Calculated properties

r2SCAN+rVV10//rev-vdW-DF2 run on reaction tmeda* → CH3N(CH2)CH2CH2N(CH3)CH3* + H* on Al/Ni-terminated NiAl(110), tmeda: tetramethylethylenediamine (remark: not checked against measurements) finished: reaction energy (each species adsorbed separately) = 0.26 eV
scalar-relativistic CCSD(T) run on pair of neutral Cu and Mo atoms in vacuum, energies in the center-of-mass system, classical scattering by the repulsive branch of the lowest state identified (remark: not checked against measurements; less sure, as one determinant describes the pair poorly) finished: momentum-transfer cross section (at 100 eV) = 3.91 Å², momentum-transfer cross section (at 300 eV) = 2.45 Å², momentum-transfer cross section (at 1000 eV) = 1.38 Å², momentum-transfer cross section (at 3000 eV) = 0.750 Å²
optB88-vdW//rev-vdW-DF2 run on reaction Ta(CH3)* → Ta* + CH3* on N-terminated ε-TaN(10-11) (remark: this method puts whole depositions too far uphill) finished: reaction energy (each species adsorbed separately) = 0.41 eV
PBE0-D3(BJ)//ωB97X-D3(BJ) run on gas-phase dissociative ionization e⁻ + PMe2(NHtBu) → PMe2 + NHtBu⁺ (rearranged) + 2 e⁻ (remark: not checked against measurements) finished: thermochemical threshold energy at 0 K = 8.04 eV
ωB97M-V/SMD//B3LYP-D4 run on first TS in the Ge-Si bond-breaking reaction of OH⁻(aq) with the SiGe model cluster Ge(OH)2F-SiH3, 3 further explicit waters, etchant at 1 mol/L, associative path; at this point: Ge-O forms and H transfer finished: Ge-Si Wiberg bond order (bond to the leaving group) = 0.91, intrinsic atomic orbital charge on the central Ge = 1.36 e, intrinsic atomic orbital charge on the leaving Si = 0.43 e, Ge-O Wiberg bond order (forming bond) = 0.10
HSE06 run on periclase (MgO), C substitutional on O (CO), charge +3, spin 1/2, about Cs symmetry, nucleus: O with 1 C at 1.43 Å and 5 Mg at 2.11 to 2.41 Å, 1.43 Å from the atom with the most spin, mean of 2 alike (remark: this charge is never the stable one) finished: net p spin on the atom (in its PAW sphere) = 0.071 electrons
r2SCAN run on C substituting for Si at the symmetric Σ3 [1-10] tilt grain boundary with (112) boundary plane in fluorite CoSi2, replacing Si at the most open boundary site, coverage of one solute atom per 1.04 nm² (remark: not checked against measurements) finished: segregation energy from a substitutional site in bulk CoSi2 (negative if bound) = -0.13 eV
rev-vdW-DF2 run on Si(001)-(2×1) surface terminated with hydrogen except at the reaction site, band of the umbrella of GeH3 bonded to Si (mixed with the umbrella of GeH3 bonded to Ge; one mode per cell) at the reacting site after the step Ge2H6(g) → GeH3* + GeH3* (at neighbouring atoms of two dimers in one row (bare Si and bare Ge)), cell area 2.4 nm² (remark: the product may have lower forms) finished: harmonic wavenumber = 754 cm-1
r2SCAN+rVV10 run on 180° domain wall on the (21-30) plane in wurtzite GaN, stepped IDB* (a kink each 2½ cells), propagating through movement of those kinks, under -4% c-plane biaxial strain (remark: not checked against measurements) finished: wall energy = 488.9 mJ/m², barrier for the whole wall to move one step = 297.4 mJ/m², field that removes the barrier for the whole wall to move at 0 K = 33 MV/cm, change in polarization across the wall = 304.4 μC/cm²
PBEsol on HSE06 geometries run on N2 O1 Si2 in Cmc21, vacancy-H pair (Vac_Si–H_i), charge -2, spin 1/2, about C1 symmetry, nucleus: Si with 1 O at 1.62 Å and 3 N at 1.69 to 1.75 Å, 1.69 Å from the atom with the most spin (remark: the isotropic part lacks core polarization) finished: isotropic ²⁹Si hyperfine coupling a = 27.2 MHz, axial ²⁹Si hyperfine coupling b (A∥ = a + 2b) = -1.67 MHz
binary-encounter-Bethe (BEB) theory on Hartree-Fock orbitals with an ωB97M-V threshold run on gaseous MoF3(NH2), name: amidotrifluoromolybdenum (remark: not checked against measurements; Hartree-Fock's electronic state may differ from DFT's) finished: electron-impact ionization rate coefficient (Maxwellian electrons, kT = 2 eV) = 1.1e-16 m³/s, electron-impact ionization rate coefficient (Maxwellian electrons, kT = 3 eV) = 8.8e-16 m³/s, electron-impact ionization rate coefficient (Maxwellian electrons, kT = 5 eV) = 6.6e-15 m³/s, electron-impact ionization rate coefficient (Maxwellian electrons, kT = 10 eV) = 4.3e-14 m³/s
r2SCAN ΔSCF on r2SCAN+rVV10 geometries run on fluorinated monoclinic HfO2(-111), with 18.3 F per nm², O atom (bonded to Ru, and to Hf of the surface) of intact adsorbed RuO4, coverage 0.76 per nm² (remark: not checked against measurements; the surface is metastable, as it has a lower form; a bond of the surface opens; less sure, as electrons probably drifted into a level that the hole pulls down) finished: core-level O 1s binding-energy shift (relative to O bonded to Ru in gaseous RuO4) = -0.22 eV, final-state (screening) part of the O 1s shift (relative to O bonded to Ru in gaseous RuO4) = -1.23 eV
PBEsol (partly with r2SCAN force constants) + T-matrix and Boltzmann transport run on bixbyite In2O3 in Ia-3, Fe in an interstitial position (Fe_i), charge state +3, 5 unpaired electrons, free-carrier scattering neglected, defect concentration 1 × 10²⁰ cm⁻³ (remark: the same calculation in r2SCAN missed its lab check on dopants that give free carriers; the defect's scattering is probably a little low; leaves out scattering by the defect's spin or reorientation; rough, as an atom is too loosely held to be harmonic) finished: mean phonon-defect scattering rate from the force-constant change alone (0.5 THz) = 3.1 ns⁻¹, mean phonon-defect scattering rate from the force-constant change alone (1 THz) = 340 ns⁻¹, mean phonon-defect scattering rate from the force-constant change alone (1.5 THz) = 150 ns⁻¹, mean phonon-defect scattering rate from the force-constant change alone (2 THz) = 93 ns⁻¹, mean phonon-defect scattering rate from the force-constant change alone (3 THz) = 160 ns⁻¹, mean phonon-defect scattering rate from the force-constant change alone (4 THz) = 140 ns⁻¹
r2SCAN+rVV10 run on one Ir atom on a free-standing 1H-MoS2 sheet with a MoS3 vacancy complex cut from the top side, three S neighbours of the missing Mo being absent, adsorbed from below finished: Bader charge of Ir = -0.13 e, Hirshfeld moment of Ir = 0.34 μB, net spin moment = 3 μB, shortest Ir-S distance = 2.28 Å, shortest Ir-Mo distance = 2.87 Å
HSE06 on r2SCAN geometries run on am-InGaZnO4, Ga atom (bonded to 4 O; 2.87 Å from the defect) at an O vacancy holding one H (charge -1; as H on metal; the missing O was bonded to 2 In and 1 Zn; nearest metals In at 2.0 Å, In at 2.1 Å, Zn at 2.4 Å, Ga at 2.8 Å and Ga at 2.9 Å) (remark: such values missed their lab check; a learned potential made the glass; metals trap two of the electrons, and in HSE06 such forms are almost never as stable as charge +1; the sign means little, as η is near 1) finished: quadrupole coupling C_Q of ⁷¹Ga = -9.2 MHz
PBEsol ΔSCF on r2SCAN geometries run on W(110)/a-Al2O3/W(110) MIM structure with 6.2 added oxygen atoms per nm², mean line of the regular Al atoms 3 to 5.5 Å from the metal in the amorphous Al2O3 in a stack (remark: one small model of the interface; the stack has a lower, rebuilt form; the oxide's binding energies are probably too high) finished: core-level Al 2p binding energy (from the Fermi level, calibrated to one measured line) = 75.42 eV